First-principles data

Calculations on La2Ni2Sn in Immm, #71 with r²SCAN yield an electronic density of states near the Fermi level (within about 0.2 eV) of 0.525 states/eV per atom, an unscreened plasma energy averaged over polarisation directions of 2.821 eV and a ρ0λ averaged over transport directions of 25.86 10⁻¹⁶ Ω m².

Calculations on Ti4Mo3Ir in Pmmm, #47 with HSE (remark: doubtful: it includes the strain energy of another functional's geometry) yield a heat of formation of -0.32 eV per atom.

With HSE, we obtain for AuAg4 in I4/m (at 2.5 GPa) an electronic density of states near the Fermi level (within about 0.2 eV) of 0.210 states/eV per atom.

With r²SCAN, we obtain for BeMg3S3Se in R3m an atomic volume of 21.4 Å³/atom.

Calculations on Mg2Pd2Al in Immm (+1.5% uniaxial strain along [001]) with AM05 yield an electronic density of states near the Fermi level (within about 0.2 eV) of 0.384 states/eV per atom.

With PBEsol+SOC, we obtain for CsZn4P2As in P4/mmm (remark: doubtful: the gap is so narrow that the bands may be crossed or inverted) a theoretical energy band gap of 0.05 eV.

Calculations on Cd5STe2Se2 in P1, #1 with WC (remark: doubtful: it includes the strain energy of another functional's geometry) yield a heat of formation of -0.49 eV per atom.

With GGA-PBEsol, we obtain for Sr6HfO8 in Fm-3m, #225 an electron effective mass m* of 0.46 m₀.

With DFT-LDA, we obtain for ordered InP0.6As0.4 in R3m, #160 a heat of formation of -0.21 eV per atom.

Calculations on Mg2CdZnO4 in I-42m, #121 (+0.8% equibiaxial strain in (001)) with GGA-PBEsol yield a theoretical Eg (direct) of 1.351 eV.

With r2SCAN+SOC, we obtain for Cd3Sn3Bi2AsSb3 in Cm, #8 (remark: doubtful: it includes the strain energy of another functional's geometry) a heat of formation of -0.01 eV per atom.

With GGA-PBEsol, we obtain for Pt2B3 in P63/mmc, #194 a theoretical energy band gap of 0.00 eV.

With r²SCAN, we obtain for YAgSeS in Cm, #8 a directional harmonic mean hole mass ⟨1/mh*⟩⁻¹ of 0.444 m₀, a Γ-point frequency of the computational cell's topmost phonon branch of 281.4 cm⁻¹ and a mixing energy relative to YAgS2 and YAgSe2 in the C2/m structure of 7.705 meV atom⁻¹.

With r²SCAN, we obtain for Ca2PtO4 in Cmmm, #65 a minimum optical phonon frequency ω_min at the Γ point (imaginary modes negative) of 120.8 cm⁻¹, a one-third of the trace of the high-frequency dielectric tensor of 4.113 and a mean long-wavelength refractive index of 2.028.

With BEEF-vdW, we obtain for TiNbAgAl5 in P4/mmm, #123 an atomic volume of 16.6 Å³/atom.

With r²SCAN, we obtain for V4Mo in R-3m, #166 a length of lattice vector a of 4.256 angstrom, a lattice constant c of 13.09 angstrom, a mass per unit volume of 7.270 g cm⁻³, a mean NN distance of 2.577 angstrom, a shortest center-to-vertex distance in the V coordination polyhedron of 2.561 angstrom and a longest V bond length in the first coordination shell of 3.048 angstrom.

In the lab, LuVO4 (I41/amd) shows a band gap of 3.8 eV (single crystal). With AM05, we obtain for LuVO4 in P2/c, #13 a theoretical energy band gap of 1.77 eV.

With r²SCAN, we obtain for MnPt7 in I4/mmm, #139 a magnetization M of 0.00 μ_B/atom.

Calculations on CoNi2Cd3 in P4/mmm, #123 with GGA-PBEsol yield a bulk modulus B0 of 141 GPa.

With PET-OMat-S (machine-learned potential), we obtain for MgAgCu2 in P4/mmm, #123 an atomic volume of 14.9 Å³/atom.

Calculations on ScAlNb2O8 in P2, #3 with HSE06+BSE yield a binding energy of the first direct exciton of 0.710 eV, a lowest dipole-allowed exciton energy of 4.205 eV and a refractive index at 589 nm including excitonic effects of 2.336.

Calculations on ordered Si1.5Ge0.5C in I-4m2, #119 (-1.5% equibiaxial strain in (100)) with PET-MAD-S 1.6 (machine-learned potential) yield an E(ε) − E(0) of 5.879 meV atom⁻¹ and a mean in-plane normal stress in the tension-positive convention of -4.878 GPa.

Calculations on anhydrite (CaSO4) (uniaxially strained by -0.8% along [100]) with LC-ωPBE yield a theoretical energy band gap of 13.92 eV.

Calculations on NaLiTa2S4 in P-3m1, #164 with HSE yield an atomic volume of 16.5 Å³/atom.